First-principles data

When one Cl2 molecule in SiO2 glass of ordinary density modelled by the bond-switching method (at the minimum-energy site of one simulation cell, centre 2.79 Å from the closest atom of the guest-free glass, closest contact Cl···O = 3.02 Å) is calculated with r2SCAN on r2SCAN+rVV10 geometries (remark: not checked against measurements; the glass is a bond-switching model), the energy of solution from the gas phase (negative if energetically favourable) is 0.18 eV. We ran r²SCAN on Li interstitial in a-Hf41Si11N48 (starting positions at the largest voids, after relaxation, mean over sites) (remark: not checked against measurements; a learned potential made the glass) and found that its solution energy relative to bulk Li is -0.44 eV. When the K(Ta) defect in Ta4N3 (I4/mmm, No. 139) (rocksalt superstructure with ordered vacancies, minimum over the inequivalent sites) is calculated with PBEsol on r2SCAN geometries (remark: not checked against measurements), the solution energy of K relative to bulk K and bulk Ta is 3.84 eV. When the Ga(N) defect in VN (P-6m2, No. 187) is calculated with optB86b-vdW on r2SCAN geometries (remark: not checked against measurements), the E_sol(Ga) vs. bulk Ga and N2 is 8.79 eV. We ran optB86b-vdW on r2SCAN geometries on the Mo(i) defect in Nb4N3 (I4/mmm, No. 139) (remark: not checked against measurements) and found that its solution energy of Mo relative to bulk Mo is 6.94 eV. We ran r2SCAN+rVV10 on r2SCAN geometries on In dissolved interstitially in a-SiCN:H with 21% H (net charge +2, Fermi energy at midgap, cell average over ground-state sites) (remark: not checked against measurements; the glass is a bond-switching model; the guest binds to a flaw of the glass in some cells; the glass settled further in some cells; charge or spin leaves the guest in some cells) and found that its solution energy relative to bulk In is 2.96 eV and its solution energy relative to a free In atom is 0.32 eV. When one Xe atom in amorphous SiBCN containing 8 atomic percent hydrogen (modeled as Si28B24N54C8H10) (at the minimum-energy site of one simulation cell, centre 3.05 Å from the closest atom of the guest-free glass, closest contact Xe···N = 3.22 Å) is calculated with r2SCAN+rVV10 (remark: not checked against measurements; the glass is a bond-switching model; bonds of the glass change; counted from a lower form of the glass), the energy of solution from the gas phase (negative if energetically favourable) is -0.18 eV and the solution-energy zero-point correction ΔE_ZPE is 0.01 eV. When the Sn(N) defect in WN (Pm-3m, No. 221) is calculated with RPBE on r2SCAN geometries (remark: not checked against measurements), the E_sol(Sn) vs. bulk Sn and N2 is 5.68 eV. When phosphorus trapped by the tantalum vacancy in TaN (P-6m2, No. 187) (vacancy creation plus P insertion beside 2 N, PH3 dissociating to supply P and give off H2, removed Ta at the pure element's chemical potential) is calculated with PBEsol on rescaled r2SCAN geometries (remark: not checked against measurements), the solution energy without ZPE correction is 4.71 eV and the heat of solution with the ZPE correction calculated in r2SCAN is 4.52 eV. When Os on Al's site in TiAl3 (I4/mmm) (the lowest of the inequivalent sites, rich limits set by the pure elements or spontaneous vacancies, ignoring other compounds) is calculated with optB86b-vdW on r2SCAN geometries (remark: not checked against measurements), the Os impurity formation energy in the Ti-rich limit, referenced to bulk Os is 0.01 eV and the Os impurity formation energy in the Al-rich limit, referenced to bulk Os is 0.54 eV. We ran RPBE on r2SCAN geometries on the Ca(Ru) defect in Ru (P63/mmc, No. 194) (remark: not checked against measurements) and found that its solution energy of Ca relative to bulk Ca is 2.65 eV. We ran optB86b-vdW on r2SCAN geometries on the Ca(Rh) defect in RhSi (Pnma, No. 62) (remark: not checked against measurements) and found that its solution energy of Ca relative to bulk Ca and bulk Rh is 3.08 eV. We ran PBEsol on r2SCAN geometries on Rh interstitial in a-As2Se3 (net charge +1, Fermi energy at midgap, cell average over ground-state sites) (remark: not checked against measurements; a learned potential made the glass; the guest binds to a flaw of the glass in some cells) and found that its solution energy relative to bulk Rh is -0.53 eV and its solution energy relative to a free Rh atom is -7.20 eV. We ran r²SCAN on the Ca(Al) defect in RhAl (Pm-3m, No. 221) (chemical potentials bounded by the elemental phases or spontaneous vacancy formation, competing compounds not considered) (remark: not checked against measurements) and found that its Ca impurity formation energy in the Rh-rich limit, referenced to bulk Ca is 0.03 eV and its Ca impurity formation energy in the Al-rich limit, referenced to bulk Ca is 1.81 eV. We ran RPBE on rescaled r2SCAN geometries on chlorine trapped by the silicon vacancy in ZrSi2 (Cmcm, No. 63) (energetically most favorable Si site, Cl adjacent to 10 Si and 4 Zr, including the cost of creating the vacancy, relative to gas-phase Cl2 and elemental Si) (remark: not checked against measurements) and found that its solution energy without ZPE correction is 1.52 eV and its heat of solution with the ZPE correction calculated in r2SCAN is 1.53 eV. When one triplet O2 molecule in non-crystalline MgSiO3 (at the minimum-energy site of one simulation cell, centre 2.73 Å from the closest atom of the guest-free glass, closest contact O···Mg = 2.68 Å) is calculated with PBE0-D3(BJ) on r2SCAN+rVV10 geometries (remark: not checked against measurements; a learned potential made the glass; the search can miss sites where the gas takes an electron or reacts), the energy of solution from the gas phase (negative if energetically favourable) is -0.15 eV.